| Compound | Space group | System | Functional | Result |
|---|---|---|---|---|
| Cs2SnCl2At2 | #139 | - | PET-MAD-S 1.6 (machine-learned potential) | formation enthalpy -1.5 eV/atom |
| ZrSn3S7Se | Pm | neutral S vacancy (site 6 of 7), 36-atom cell | r²SCAN+D3(BJ) | average nearest-neighbor outward relaxation at the defect site 0.145 Å; largest displacement of a host atom 0.391 Å |
| WRh3Al2 | #123 | (110) facet, 12.1 Å slab | r²SCAN+SOC | WF 4.7 eV |
| Ni3In | #194 | - | r2SCAN | electronic density of states near the Fermi level (within about 0.2 eV) 0.845 states/eV per atom; electron spin polarization in an energy window around EF -60.40 %; largest local magnetic moment (spin contribution) 0.323 μB |
| tetragonal YSi2 | - | tin replacing yttrium, site fraction 1/10 | r²SCAN+rVV10 | electronic density of states near the Fermi level (within about 0.4 eV) 0.420 states/eV per atom |
| Ag2HgSnS2Te2 | #42 | lead replacing silver, site fraction 1/8 | r2SCAN | computed ε(lowest unoccupied) − ε(highest occupied) 0.000 eV |
| Hf2As | P31m | Sb substituting for As (site 1 of 2), 1 in 9 | r2SCAN | electronic density of states near the Fermi level (within about 0.4 eV) 0.662 states/eV per atom |
| Y2Ga4ScAlN8 | Amm2 | - | PET-OMAD-S (machine-learned potential) | average volume per atom 13 Å3/atom |